Calculated properties

formula  symmetry  functional  result
orthorhombic ordered In0.5Ga0.5Cl2  #52  r2SCAN+rVV10 with independent particles and HSE06's gap, at 589 nm  refractive-index anisotropy Δn at 589 nm (when below the direct energy gap) 0.047; n at 589 nm (for ħω < direct Eg) 1.93
Ba2RhH4  I4/mmm  r2SCAN  phonon-limited resistivity at room temperature along the most conductive direction (r2SCAN) 15.88 μΩ-cm; resistivity anisotropy ρ_max/ρ_min (r2SCAN) 8.13; electrical resistivity due to phonon scattering at 77 K, calculated with Ziman's formula and the r2SCAN functional 4.36 μΩ-cm; phonon-limited temperature coefficient of resistivity α (r2SCAN, 300 K) 0.386 % per K; electron transport lifetime τtr at room temperature (Drude model, r2SCAN) 21.6 fs; ħω_p (r²SCAN) 3.18 eV